Simulation summary

Crystal	Space group	System	Theory	Remark	Result
hydroxylated monoclinic ZrO2(-111), with 4.5 bridging OH per nm²	-	MoO2Cl2 adsorbed on a full inhibitor layer of acetylacetone (enol) (bound by Hacac + OH* → C5H7O2* + H2O; 3.0 per nm²), less one molecule per cell,, 1.33 nm² cell	transition-state theory on rev-vdW-DF2//r2SCAN+rVV10	not checked against measurements; the reference layer relaxed to a lower form; with estimated vibrations	Arrhenius activation energy for molecular desorption (400 °C) 1.01 eV; lg(k_des/s⁻¹), molecular desorption, T = 250 °C 8.9; lg(k_des/s⁻¹), molecular desorption, T = 400 °C 11.1; lg(k_des/s⁻¹), molecular desorption, T = 550 °C 12.5
clean (110) surface of tungsten	-	reaction Hf(MeCp)2Me(OMe) → Hf(MeCp)2(OMe)* + Me* (Hf(MeCp)2Me(OMe) = methoxo(methyl)bis(methylcyclopentadienyl)hafnium) at a full inhibitor layer of butylphosphonic acid (bound by BuPO3H2 → PC4H10O3* + ½ H2; 5.4 per nm²), 1.48 nm² supercell, gas pressure 10 Pa	transition-state theory on r2SCAN+rVV10	not checked against measurements; a surface atom is drawn up, over an unknown barrier; from a constrained structure, not a true saddle; its electronic state is in doubt; the final products' energy is unknown; the inhibitors move aside, over an unknown barrier; with estimated vibrations	log₁₀ of the net reaction rate per surface site (s⁻¹) at 150 °C, side reactions ignored -139.7; log₁₀ of the net reaction rate per surface site (s⁻¹) at 250 °C, side reactions ignored -114.0; log₁₀ of the net reaction rate per surface site (s⁻¹) at 350 °C, side reactions ignored -96.5
Si:ZrO₂, tetragonal P42/nmc, 6.25% cation-site substitution with 1.56% O-site vacancies that are not charge-compensated	-	zero stress, one Zr₃₀Si₂O₆₃ special quasirandom structure (SQS)	r2SCAN+rVV10	this method missed its lab check	total energy relative to the ferroelectric orthorhombic phase (Pca21) -37.6 meV per formula unit
three-coordinated Si defect (2 × N, 1 × O neighbors) near the interface of Si(001) with Si₂N₂O	-	at a depth of 3.4 Å in amorphous Si₂N₂O from interface 2	HSE06	one site in one model; one charge is only metastable; this method missed its lab check	trap energy E_T − E_V for the +1/-1 transition, with respect to the a-Si₂N₂O valence band 3.28 eV; energy from the +1/-1 transition level up to the amorphous Si₂N₂O CBM 1.72 eV; trap energy E_T − E_V for the 0/-1 transition, referenced to the Si valence band 1.46 eV; E_c − E(0/-1), Si -0.33 eV; trap energy E_T − E_V for the 0/-1 transition, with respect to the a-Si₂N₂O valence band 3.12 eV; energy from the 0/-1 transition level up to the amorphous Si₂N₂O CBM 1.89 eV
dissociative electron ionisation of an isolated PI₂ molecule into PI⁺, atomic iodine and 2 outgoing electrons	-	-	CCSD(T)//ωB97X-D3(BJ)	not checked against measurements	thermochemical reaction threshold ΔE(0 K) 10.49 eV
gas-phase reaction WF6 + SiH3NHSiH3 → W(N(SiH3)2)F5 + HF	-	second reactant: a molecular model of an imide bridge; surface modeled: silicon nitride	r2SCAN-D4//ωB97X-D3(BJ)	not checked against measurements	heat of reaction ΔH at 298 K 50.3 kJ/mol
PtAl	P213	free-standing 0.69 nm thick (110) film, 12 atomic layers, both faces Al-terminated and cut 0.65 Å above the next Al/Pt layer	r²SCAN	-	relaxed interlayer spacing d_1,2 (layers numbered from the top) 0.528 Å; relaxed interlayer spacing d_2,3 (layers numbered from the top) 0.539 Å; relaxed interlayer spacing d_3,4 (layers numbered from the top) 0.245 Å
macedonite (PTO)	-	fluorine dopant on an oxygen site, substitutional site 1b, coordination number 1 with Ti ligands, mean bond length at the site 1.76 Å	DD-RSH-CAM	this method missed its lab check	(0/1+) thermodynamic transition level above the valence band edge 2.33 eV; (0/1+) thermodynamic transition level below the conduction band edge 1.55 eV
uncovered TiN(100) compared with amorphous SiO₂ having an OH density of 4.1 nm⁻²	-	initial uptake of bis(tert-butylimido)bis(dimethylamido)molybdenum after the inhibitor butanal (100 Pa; a layer with a one-molecule gap in each cell wherever it stays), gas-phase precursor at a pressure of 10 Pa	transition-state theory on optB88-vdW//r2SCAN+rVV10 (no better than guessing on published processes)	r2SCAN+rVV10 missed its lab check on sticking probabilities; first steps on ideal surfaces, not a film's selectivity; one patch of a glass that a learned potential made; the limits are for a further step that takes 1 s or no time; the slab has a lower form; this approach missed its lab check on selectivity; uptake on SiO2 may be too high; uptake on TiN(100) is rough	log₁₀ of uptake rate on TiN(100) over SiO₂ (lower limit, 350 °C) -23.9; upper bound of the log10 uptake-rate ratio of TiN(100) to SiO₂ at 350 °C -21.5
wz-GaN with a cation-site Sc concentration of 16.7%	-	(0001) film, ε_xx = ε_yy = +2%, single SQS cell (Ga₄₀Sc₈N₄₈), single ferroelectric domain	r2SCAN+rVV10	this method missed its lab check	piezoelectric strain coefficient d33,f of a clamped thin film, normal to the film plane 6.26 pm/V
α-cristobalite SiO₂(101) with single silanols (one OH per surface Si) at 4.9 per nm²	-	reaction O-H* + Si2H6 → O-SiH3* + SiH4 (first ligand exchange), 1.63 nm² simulation cell	transition-state theory on r2SCAN+rVV10	this method missed its lab check on barriers; a lower path may exist	log₁₀ of the rate of crossing the barrier from the gas, per free site, in s⁻¹, at p = 1 Torr and T = 100 °C -17.0; log₁₀ of the rate of crossing the barrier from the gas, per free site, in s⁻¹, at p = 1 Torr and T = 200 °C -13.1; log₁₀ of the rate of crossing the barrier from the gas, per free site, in s⁻¹, at p = 1 Torr and T = 300 °C -10.5; log₁₀ of the rate of crossing the barrier from the gas, per free site, in s⁻¹, at p = 1 Torr and T = 400 °C -8.7; base-10 logarithm of the rate constant (s⁻¹) at 100 °C, with the adsorbed state as the initial state -10.8; base-10 logarithm of the rate constant (s⁻¹) at 200 °C, with the adsorbed state as the initial state -6.1
a Ge dangling bond (backed by two Si and one Ge) near the interface of SiO2 on relaxed Si0.25Ge0.75(001)	-	0.9 Å into the Si0.25Ge0.75 from interface 1, Fermi level at the VBM of Si0.25Ge0.75, against H2 molecules	HSE06	one site in one model; not checked against measurements	E_f from the H-passivated site, q = +1 1.42 eV; E_f from the H-passivated site, q = 0 0.99 eV; E_f from the H-passivated site, q = -1 1.20 eV